{"compound": "LaCoAgSi₂", "space_group": "No. 22", "method": "HSE06", "DOS near E_F (about ±0.4 eV) [states/eV per atom]": 0.253, "spin polarization near the Fermi level [%]": -3.97, "maximum phonon frequency at Γ (simulation cell) [cm^-1]": 394.0, "max. atomic spin moment m_s [Bohr magnetons]": 1.950, "mixing enthalpy with respect to I4/mmm LaAg₂Si₂ and I4/mmm LaCo₂Si₂ [meV/atom]": -49.53}
{"compound": "Ti₂Pt", "space_group": "No. 12", "method": "r2SCAN+SOC", "DOS near E_F (about ±0.4 eV) [states/eV per atom]": 0.645}
{"compound": "TaPt2SeS4Te", "space_group": "Cm", "method": "HSE06+D3(BJ)", "DOS near E_F (about ±0.4 eV) [states/eV per atom]": 0.163, "mixing enthalpy with respect to Cm TaPt₂Se₅Te and Cm TaPt₂S₅Te [meV/atom]": -21.63}
{"compound": "CoGe₂ (cobalt digermanide)", "space_group": "No. 64", "method": "AM05", "DOS near E_F (about ±0.4 eV) [states/eV per atom]": 0.455}
{"compound": "CrFe2ScN", "space_group": "P4/mmm", "method": "HSE06", "DOS near E_F (about ±0.4 eV) [states/eV per atom]": 0.352, "spin polarization near the Fermi level [%]": -22.97, "max. atomic spin moment m_s [Bohr magnetons]": 2.999}
{"compound": "Ta₃S", "space_group": "No. 223", "method": "HSE06", "DOS near E_F (about ±0.4 eV) [states/eV per atom]": 0.366, "maximum phonon frequency at Γ (simulation cell) [cm^-1]": 265.0}
{"compound": "ZrNbAl₄", "space_group": "No. 216", "method": "PBEsol", "DOS near E_F (about ±0.4 eV) [states/eV per atom]": 0.427}
{"compound": "Pd9InSb2", "space_group": "P-3m1", "method": "PBEsol", "DOS near E_F (about ±0.4 eV) [states/eV per atom]": 0.382, "G_VRH [GPa]": 62.67, "Hill-averaged Young's modulus [GPa]": 168.1, "elastic tensor component C11 [GPa]": 264.8, "elastic tensor component C12 [GPa]": 136.3, "elastic tensor component C13 [GPa]": 126.5}
{"compound": "Ba₂WAlO₆", "space_group": "No. 225", "method": "WC", "DOS near E_F (about ±0.4 eV) [states/eV per atom]": 0.447}
{"compound": "Ti₆Nb₃NiPd₂", "space_group": "No. 65", "system": "+3.38% shear strain between [100] and [001]", "method": "HSE06", "DOS near E_F (about ±0.4 eV) [states/eV per atom]": 0.744, "ΔE vs. the undeformed cell [meV/atom]": 3.790, "shear stress σ_s [GPa]": 2.213}
{"compound": "Ga4Al2N4SbP", "space_group": "Cm", "system": "+3% biaxial strain in the (100) plane", "method": "LDA", "DOS near E_F (about ±0.4 eV) [states/eV per atom]": 0.125}
{"compound": "Ir₁₀NiPt", "space_group": "No. 139", "method": "vdW-DF-cx", "DOS near E_F (about ±0.4 eV) [states/eV per atom]": 1.111}
{"compound": "In2GaBSb4", "space_group": "Pmm2", "method": "PBEsol", "DOS near E_F (about ±0.4 eV) [states/eV per atom]": 0.105, "G_VRH [GPa]": 26.84, "Hill-averaged Young's modulus [GPa]": 68.83, "Voigt-Reuss-Hill Poisson ratio ν_VRH": 0.282, "calculated Vickers hardness (empirical relation) [GPa]": 4.053, "v_L (polycrystal) [km/s]": 3.892}
{"compound": "BaSrFe₂O₆", "space_group": "No. 225", "method": "HSE06", "DOS near E_F (about ±0.4 eV) [states/eV per atom]": 0.086, "spin polarization near the Fermi level [%]": 96.35, "G_VRH [GPa]": 101.4, "Hill-averaged Young's modulus [GPa]": 251.3, "maximum phonon frequency at Γ (simulation cell) [cm^-1]": 483.7, "max. atomic spin moment m_s [Bohr magnetons]": 3.682}
{"compound": "Fe₂BiSbO₈", "space_group": "No. 71", "system": "+1.6% uniaxial strain along [100]", "method": "LDA", "DOS near E_F (about ±0.4 eV) [states/eV per atom]": 0.427, "max. atomic spin moment m_s [Bohr magnetons]": 3.654}
{"compound": "LuPdP", "space_group": "No. 38", "method": "r2SCAN+SOC", "DOS near E_F (about ±0.4 eV) [states/eV per atom]": 0.332}